[r2SCAN+rVV10] hexagonal La2O3(0001) surface, bare to begin with, after 0.8 O per nm² were each replaced by 2 F, surface unit cell of 1.20 nm²: N_broken (back bonds, per cell) = 0
[RPBE//rev-vdW-DF2] reaction HfCpCl3* + H* → HfCpCl2* + HCl* on Si-terminated HfSi(210) (axes b < c < a) (remark: a reactant or product has no intact minimum): activation energy relative to the separately adsorbed reactants = 1.52 eV
[TASK] regular O atom (as a self-trapping site) near the interface of amorphous HfO2 on amorphous SiO2, site with 1 Hf and 1 Si neighbors in amorphous HfO2, 0.6 Å away from interface 2 (remark: one site in one model; shallow levels aren't counted): equilibrium charge state over the entire bandgap of amorphous HfO2 = 0.00 e
[RPBE on r2SCAN geometries] bare MgO(100), one impact of a neutral 15 eV Ar atom, incident along the normal, aimed at a point 0.1 Å from the middle of the widest gap between the top atoms, on a line that passes 1.40 Å from O at the top and 1.45 Å from Mg at the top, slab at 0 K, at the moment of the greatest force on the projectile (remark: not checked against measurements; one trajectory, not a mean): E_pot relative to the resting slab plus the isolated projectile = 8.89 eV
[PBEsol on rescaled r2SCAN geometries] Os in P63/mmc, isolated 0.65 nm thick (0001) slab, 3 atomic planes, ordered array of 7.7 F adatoms per nm² on the upper surface, at 300 K, current flow in the [11-20] direction (remark: not checked against measurements): ballistic conductance per unit width = 8.65 G₀/nm, ballistic electrical conductance divided by cross-section area = 1.04 ×10¹⁵ S/m², area-normalized ballistic conductance relative to bulk = 0.874, σ/σ_bulk in the constant relaxation time approximation with τ = τ_bulk = 0.753, ballistic conductance normalized to the clean-film value in the same crystallographic direction = 0.689
[rev-vdW-DF2//r2SCAN+rVV10] GaN(10-10) (one OH per top Ga, one H per top N) after HF adsorption of 6.1 nm⁻², removal of one surface atom as GaF3(g), surface unit cell of 0.99 nm² (remark: not checked against measurements; a rebuilt layer, which a real surface needn't reach; an upper bound): ΔE_removal at the most favorable site found, with any ligands drawn from the surface = 5.60 eV
[LAK on r2SCAN geometries] a-InGaZnO (In:Ga:Zn = 2:3:1), In atom (bonded to 6 O; to 5 O without the defect; 3.58 Å from the defect) at interstitial H (charge +1; as a hydroxyl; nearest metals Ga at 2.5 Å, In at 2.6 Å, In at 2.6 Å, In at 2.8 Å and Zn at 3.2 Å) (remark: such values missed their lab check, which had only other elements; a learned potential made the glass; includes a lasting rearrangement of the glass): quadrupole coupling constant C_Q of ¹¹⁵In = 242 MHz
[r²SCAN] Cu2O in Pn-3m, Cl on O's site next to Zn on Cu's site, charge 0: q_Bader(Cu) for one atom 4.6 Å from the defect center = 0.54 e
[r2SCAN on r2SCAN+rVV10 geometries] (100)-oriented Si0.5Ge0.5 with a bare surface (tilted dimers, p(2×2) superstructure), Cl atom (bonded to Si of the surface; one of 2 alike) of reacted Cl2 (split into 2 × Cl (on Si)), 0.82 nm⁻² coverage (remark: one random arrangement of the alloy; other products may be lower): Bader charge on Cl in the ground state = -0.77 e, QTAIM charge of Cl in the presence of the core hole, including the hole's charge = -0.03 e, Bader electrons gained by the adsorbate upon core-hole creation (overestimates the charge transfer) = 0.25, spread of initial-state Cl 2p3/2 binding-energy shifts over like sites (maximum minus minimum) = 0.33 eV
[r2SCAN+rVV10] bare Pd(111) slab, surface Pd atom (bonded to 9 Pd, and to C of the adsorbate; 0.1 Å above the adsorbate-free surface's top heavy atom) beside intact adsorbed acetylacetone (enol), 0.95 nm⁻² coverage: shortest Pd–Pd bond length = 2.75 Å, longest Pd–Pd bond = 2.84 Å, Pd–C bond length to the adsorbate = 2.19 Å
[RPBE on rescaled r2SCAN geometries] AuAl2 in Fm-3m, suspended 0.96 nm diameter [100]-oriented nanowire, wire stoichiometry Al16Au8, 24 atoms in the 1D unit cell (remark: this method missed its lab check on elements' work functions): Φ = 4.32 eV
[DD-PBE0 on HSE06 geometries] HfO2 in Pca21, Ti on Hf's site next to a vacancy of O, charge +1, spin 1/2, on the O site with 4 Hf at a mean 2.18 Å, about C1 symmetry, nucleus: O with 3 Hf at 2.09 to 2.32 Å and 1 Ti at 2.23 Å, 2.23 Å from the atom with the most spin (remark: the electron may be partly the host's own): isotropic hyperfine interaction with the oxygen-17 nucleus = -1.11 MHz, anisotropic ¹⁷O hyperfine coupling constant b (A∥ = a + 2b) = -1.88 MHz, ¹⁷O quadrupole coupling constant = 1.06 MHz, site spin magnetisation (Voronoi-cell integration) = 0.019 electrons
[r²SCAN] a-InGaZnO (In:Ga:Zn = 2:1:1), O atom (bonded to 4 In; 2.69 Å from the defect) at interstitial H (charge -1; as a hydroxyl; nearest metals Zn at 2.6 Å, In at 2.7 Å, In at 3.0 Å, In at 3.1 Å and In at 3.1 Å) (remark: not checked against measurements; a learned potential made the glass; metals trap two of the electrons, and in HSE06 such forms are almost never as stable as charge +1; includes a lasting rearrangement of the glass; without the cell's charged background, about 0.2 eV higher per unit of positive charge; with the core hole its sign may differ): initial-state chemical shift of the O 1s binding energy from its mean in the defect-free film = 0.49 eV, initial-state chemical shift of the O 1s XPS binding energy from the same atom's defect-free value = 0.16 eV
[r2SCAN on r2SCAN+rVV10 geometries] a free-standing (001) film of 6 cation layers cut from monoclinic (P21/c) Hf0.5Zr0.5O2, Hf and Zr in alternate planes, 2×1 cell, bare, doped with 1 Sr for Hf and 1 O vacancy per 53 Å² cell, dopants in the outermost cation layer at the face with the lower vacuum level before doping (remark: not checked against measurements; includes a lasting rearrangement of the host): E_sol (from rock-salt SrO, releasing m-HfO2) = -1.248 eV per Sr, Δ(ΔE_vac) on doping (higher minus lower vacuum-level face of the undoped film) = 1.30 eV
[r2SCAN+rVV10] one Se atom on a free-standing trigonal-prismatic (1H) WS2 monolayer with one missing S in each face at the closest possible spacing, at the transition state for permeation (remark: bonds of the sheet break open): total spin moment M_s = 2 Bohr magnetons
[HSE06 ΔSCF] SiO2 on Si(111), O atom (bonded to 2 Si at 1.64 to 1.66 Å with an angle of 137°; 1.7 Å from the defect's centre; 1.9 Å into the amorphous SiO2 from the interface) at a Si dangling bond (backed by two O and one Si) (charge 0; spin moment 1 μB; 1.4 Å into the amorphous SiO2 from the interface) in a stack (remark: atoms' shifts narrowly missed their lab check; one small model of the interface; the mean of any spin-split line): core-level shift (CLS) of O 1s from its mean binding energy inside the pristine (defect-free) amorphous SiO2 = -0.84 eV
[r2SCAN on HSE06 geometries] baddeleyite (ZrO2), complex of zirconium-site scandium and oxygen-site chlorine, charge -1, spin 1/2, on the O site with 3 Zr at a mean 2.09 Å, about C1 symmetry, nucleus: Zr with 7 O at 2.05 to 2.30 Å, 5.6 Å from the atom with the most spin: site spin magnetisation (Voronoi-cell integration) = 0.007 electrons
[r2SCAN+rVV10] clean (110) face of GaSb, reaction Te (adatom) + Sb (top layer) → Te (top layer) + Sb (adatom) (incorporation of an adatom), surface cell area 1.58 nm² (remark: not checked against measurements): reaction energy for incorporation (negative = exothermic) = -0.27 eV
[r²SCAN] Mo in Im-3m, ordered alloy with Cd substituting for 1 of 16 Mo atoms, Mo15Cd (Pm-3m), neutral cell (remark: good to about 1 Å³): volume change per Cd atom relative to the pure host = 3.5 Å³
[TASK on r2SCAN geometries] α-Ga2O3 (R-3c) with Si at 6.25% of the Ga positions and a dopant density of 2.6 × 10²¹ /cm³, neutral dopants in a periodic supercell, undoped r2SCAN lattice parameters, without SOC (remark: not checked against measurements): impurity scattering potential for electrons (rms matrix element times cell volume) at q = 0.86 Å⁻¹ and 1.91 eV from the conduction band edge = 28 eV Å³
[rev-vdW-DF2] the transition state for diffusion of O into the stepped Rh(211) surface, the most weakly bound atom of an adsorbed layer of 5.6 O atoms/nm² (4 per cell), with the others left on the surface, between its most stable site up to 2.15 Å deep and that 2.15 to 4.3 Å deep: largest shift in a host atom's position caused by all oxygen atoms in the cell = 0.84 Å, host deformation energy E_def (per cell, all O atoms combined) = 3.31 eV
[r2SCAN+rVV10] Gd–Ti co-doped polar o-phase Hf0.5Zr0.5O2 (Pca2_1) with Gd on 6.25% and Ti on 3.12% of cation sites, compensated by vacancies on 1.56% of O sites, stress-free, Zr15Hf14Gd2TiO63 SQS supercell, one configuration: average bond length of Ti = 1.988 Å
[LAK ΔSCF on r2SCAN geometries] amorphous Ga-Zn oxide (Ga:Zn = 1:1), Zn atom (neighbours O at 1.88, 1.89 and 1.90 Å; nearest metal Zn at 2.80 Å; 2.51 Å from the defect) at an O vacancy (charge +2; the missing O was bonded to 2 Ga and 1 Zn; nearest metals Zn at 2.5 Å, Ga at 2.9 Å, Ga at 2.9 Å, Zn at 2.9 Å and Ga at 3.1 Å) (remark: not checked against measurements; a learned potential made the glass; includes a lasting rearrangement of the glass; without the cell's charged background, about 0.2 eV higher per unit of positive charge): Zn 2p core-level binding energy shift relative to the Zn average in the defect-free film = 0.90 eV
[ωB97M-V/SMD//B3LYP-D4] second transition state in the aqueous cleavage of the Si-Si bond of SiH(OH)2-SiH3 (a cluster model of silicon) by water (helped by NH3), 3 further explicit waters, etchant at 1 mol/L, associative path; at this point: H transfer: WBI of the Si–Si bond to the leaving group = 0.90, IAO charge on the central Si atom = 1.22 e, IAO-derived partial atomic charge on the Si being displaced = 0.28 e
[RPBE//rev-vdW-DF2] the reaction SiBr* + H* → HBr* + Si* on W(110) (remark: not checked against measurements): reaction energy with each species adsorbed separately = 1.83 eV
[HSE] diamond cubic Si in Fd-3m, Au on Si's site next to Ge on Si's site, charge 0, spin 3/2, about C3v symmetry, nucleus: Si with 4 Si at 2.36 Å, 5.94 Å from the atom with the most spin, mean of 6 alike (remark: the ground state is unsure): site spin magnetisation (Voronoi-cell integration) = 0.033 electrons, site-projected net spin of s character (PAW sphere) = 0.003 electrons, p-projected spin magnetization within the atom's PAW sphere = 0.013 electrons, d-projected spin magnetization within the atom's PAW sphere = 0.001 electrons
[r2SCAN on r2SCAN+rVV10 geometries] P3̅m1 HfS2 with Br at 6.2×10²⁰ cm⁻³ on 2.08% of S sites, bulk layered material, ordered neutral dopants, lattice constants fixed at pristine r2SCAN+rVV10 values, SOC neglected (remark: not checked against measurements): rigid-band Fermi level above the CBM of the pristine host at the same electron density = 0.112 eV, density of states at the Fermi energy for a rigid-band model of the pristine host with equal electron density = 9.8e+21 per eV per cm³
[r²SCAN] a-InGaZnO (In:Ga:Zn = 3:2:1), O atom (bonded to 1 In, 1 Ga and 2 Zn; 2.83 Å from the defect) at an O vacancy (charge 0; the missing O was bonded to 1 In, 1 Ga and 2 Zn; nearest metals In at 1.7 Å, Zn at 1.9 Å, Zn at 2.2 Å, Ga at 2.6 Å and In at 3.6 Å) (remark: not checked against measurements; a learned potential made the glass; includes a lasting rearrangement of the glass; with the core hole its sign may differ): initial-state chemical shift of the O 1s binding energy from its mean in the defect-free film = 0.46 eV, initial-state chemical shift of the O 1s XPS binding energy from the same atom's defect-free value = -0.08 eV
[r2SCAN-D4/SMD//B3LYP-D4 with no outer waters and a literature proton hydration energy] ionization equilibrium [Au(C6H5N3)(H2O)]⁺ ⇌ H⁺ + [Au(C6H4N3)(H2O)] in aqueous media, ligand, in any protonation state: benzotriazole (remark: the same calculation in ωB97M-V/SMD missed its lab check; the method's mean absolute error on like measurements is 4.0 log units): acid dissociation constant (pKa) at 25 °C = 3.3
[RPBE//r2SCAN+rVV10] a rearranged form of bare β-Si3N4(0001), after adsorbing 0.7 HF per nm², 1.50 nm² cell: shift of the vacuum level from the unmodified surface, relative to the potential deep in the slab = -0.19 eV
[LAK on r2SCAN geometries] a-InGaZnO (In:Ga:Zn = 3:1:2), In atom (bonded to 6 O; 2.61 Å from the defect) at interstitial H (charge -1; as a hydroxyl; nearest metals Ga at 2.4 Å, Ga at 2.5 Å, In at 2.6 Å, In at 2.7 Å and Zn at 3.2 Å) (remark: such values missed their lab check, which had only other elements; a learned potential made the glass; it may ionize in a larger cell; metals trap two of the electrons, and in HSE06 such forms are almost never as stable as charge +1): quadrupole coupling constant C_Q of ¹¹⁵In = -219 MHz
[r²SCAN] VC in Fm-3m, under [100] uniaxial tensile stress (remark: not checked against measurements; approximate; only a few wavevectors were tested): ideal strength (true stress, limited by phonon instability) = 22.5 GPa, nominal tensile strain at the onset of instability = 4.9 %